{"formula": "tetragonal PbTiO₃", "sg": "P4mm, #99", "case": "Rh on the Pb site", "xc": "HSE06", "highest stable charge [e]": 1, "lowest stable charge [e]": -1}
{"formula": "atomic Al adsorbed on Al-terminated Ni2Al3(10-11)", "xc": "rev-vdW-DF2", "shortest bond from adsorbate Al to surface Al [Å]": 2.63}
{"formula": "amorphous In-Ga-Zn oxide (In:Ga:Zn = 3:2:1)", "case": "Ga atom (bonded to 6 O; 3.42 Å from the defect) at interstitial H (charge -1; as a hydroxyl; nearest metals In at 2.6 Å, In at 2.6 Å, Ga at 2.7 Å, In at 2.7 Å and Ga at 3.0 Å)", "xc": "r2SCAN", "remark": "such values missed their lab check; a learned potential made the glass; it may ionize in a larger cell; metals trap two of the electrons, and in HSE06 such forms are almost never as stable as charge +1", "quadrupole coupling C_Q of ⁷¹Ga [MHz]": -15.5, "field-gradient asymmetry η": 0.46}
{"formula": "the second transition state in the aqueous cleavage of the Sn-O bond of Sn(OH)3-OSn(OH)3 (a cluster model of SnO2) by two HF", "case": "3 further explicit waters, etchant at 1 mol/L, its parts already together, a path on which the metal first binds the new group; at this point: Sn-F forms and H transfer", "xc": "B3LYP-D4/C-PCM", "magnitude of the imaginary frequency [cm-1]": 73}
{"formula": "F_O in a-InGaZnO₄ (cooling rate 3 K/ps)", "case": "nearest neighbors of the original O atom: Zn (2.02 Å), In (2.07 Å), Zn (2.10 Å), In (2.12 Å), EF = EC, vs. ½F₂ and ½O₂", "xc": "HISS", "remark": "a learned potential made the glass; not checked against measurements; one site in one model; includes a lasting rearrangement of the glass", "formation energy (charge +1) [eV]": -0.77}
{"formula": "amorphous indium-gallium oxide (1:5 In:Ga)", "case": "O atom (bonded to 3 Ga; 3.16 Å from the defect) at an O vacancy holding two H (charge +2; as one H on metal and a hydroxyl; the missing O was bonded to 3 Ga; nearest metals Ga at 1.9 Å, Ga at 2.2 Å, Ga at 2.3 Å, In at 3.5 Å and Ga at 3.7 Å)", "xc": "HSE06 on r2SCAN geometries", "remark": "such values missed their lab check; a learned potential made the glass", "quadrupole coupling C_Q of ¹⁷O [MHz]": 5.74}
{"formula": "OH⁻-induced splitting of Si(OH)₂F-GeH₃ (SiGe model cluster) at its Si–Ge bond under aqueous conditions", "case": "with 3 extra explicit water molecules and 1 M etchant, via an associative route", "xc": "ωB97M-V/SMD//B3LYP-D4", "remark": "this method missed its lab check", "Gibbs energy of the product complex relative to the separated reactants (25 °C) [kJ/mol]": -118.7}
{"formula": "TaN", "sg": "P-6m2, #187", "case": "decohesion at a (10-10) layer of manganese atoms substituting for tantalum, WC prototype, Mn coverage 2.95 nm⁻², i.e. 1 Mn per 4 primitive in-plane cells, charge-neutral supercell, cut through an interplanar gap of 1.70 Å, one face N-terminated and the other Ta-terminated", "xc": "PBEsol on rescaled r2SCAN geometries", "remark": "not checked against measurements; may be of another magnetic state", "change in the rigid work of separation per Mn atom (from the pure crystal's) [eV]": -1.98, "peak traction (in rigid separation, estimated at r2SCAN's peak opening) [GPa]": 51.6, "relative change in the peak traction (from the pure crystal's, estimated at r2SCAN's peak opening) [%]": -18.0}
{"formula": "amorphous indium-gallium oxide (2:1 In:Ga)", "case": "Ga atom (bonded to 6 O; 3.39 Å from the defect) at interstitial H (charge -1; as H on metal; nearest metals In at 1.9 Å, In at 1.9 Å, Ga at 2.3 Å, In at 3.2 Å and Ga at 3.3 Å)", "xc": "HSE06 on r2SCAN geometries", "remark": "such values missed their lab check; a learned potential made the glass; usually not the lowest form at this charge; the sign means little, as η is near 1", "quadrupole coupling C_Q of ⁷¹Ga [MHz]": -11.1}
{"formula": "the reaction OCHCHCO* → OCCHCO* + H* on Rh(100)", "xc": "optB88-vdW//rev-vdW-DF2", "remark": "the same calculation in rev-vdW-DF2 missed its lab check", "activation barrier from the adsorbed reactant [eV]": 0.74, "energy of the transition state relative to the gas-phase reactant [eV]": -2.11}
{"formula": "CH₃CH(CH₃)OH* → CH₃CH(CH₃)O* + H* on Ru(0001) precovered with 2.9 PF₃/nm²", "case": "supercell area of 1.02 nm²", "xc": "rev-vdW-DF2", "remark": "this method missed its lab check on clean surfaces' barriers; any barrier to entering the layer is left out", "energy of the transition state relative to the gas-phase reactant [eV]": -0.30}
{"formula": "GaN", "case": "complex of Mn on the Ga site and Al on the Ga site, charge +1, spin 3/2, about C1 symmetry, nucleus: Mn with 4 N at 1.87 to 1.93 Å, part of the defect and with the most spin", "xc": "PBEsol on HSE06 geometries", "net spin on the atom (in its Voronoi cell) [electrons]": 2.708}
{"formula": "amorphous In-Ga-Zn-O (In:Ga:Zn = 5:1:3)", "case": "In atom (bonded to 5 O; 2.68 Å from the defect) at interstitial H (charge -1; as H on metal; nearest metals Zn at 1.7 Å, In at 1.9 Å, In at 2.7 Å, In at 3.3 Å and Ga at 3.3 Å)", "xc": "HSE06 on r2SCAN geometries", "remark": "such values missed their lab check, which had only other elements; a learned potential made the glass; usually not the lowest form at this charge", "quadrupole coupling C_Q of ¹¹⁵In [MHz]": 280}
{"formula": "crystalline AlP (F-43m) containing 6.25 C_P impurities per hundred P sites (1.5×10²¹ cm⁻³)", "case": "periodically repeated neutral dopants, lattice constants fixed at the undoped r2SCAN values, no SOC", "xc": "TASK on r2SCAN geometries", "remark": "not checked against measurements", "Fermi level below the valence band edge (undoped host with as many holes in rigid bands) [eV]": 0.213, "density of states at the Fermi level (undoped host with as many holes in rigid bands) [per eV per cm³]": 1.1e+22}
{"formula": "ZrN", "sg": "Fm-3m, #225", "case": "Ga on the Zr site", "xc": "r2SCAN", "Bader charge of Ga [e]": 1.58, "magnetic moment of Ga [μB]": 0, "shortest Ga-N distance [Å]": 2.20}
{"formula": "amorphous indium-zinc oxide (1:5 In:Zn)", "case": "O atom (bonded to 1 In and 3 Zn; 2.79 Å from the defect) at an O vacancy with one H 4.0 Å away (charge -1; as H on metal; the missing O was bonded to 4 Zn; the metals nearest to the vacant site are In at 1.9 Å, Zn at 2.0 Å, Zn at 2.0 Å, Zn at 2.0 Å and In at 3.2 Å)", "xc": "r2SCAN", "remark": "such values missed their lab check; a learned potential made the glass; it may ionize in a larger cell; metals trap two of the electrons, and in HSE06 such forms are almost never as stable as charge +1", "quadrupole coupling C_Q of ¹⁷O [MHz]": -2.20, "field-gradient asymmetry η": 0.89}